First-principles data

trigonal silicon dioxide (SiO2) (space group P3121, no. 152), trigonal α-quartz lattice, 1D strain along the (0001) plane normal, transverse lattice vectors frozen by RPBE -> true stress σ at a tensile strain of 30% 44.9 GPa, true stress σ at a tensile strain of 33% 47.9 GPa, true stress σ at a tensile strain of 36% 50.2 GPa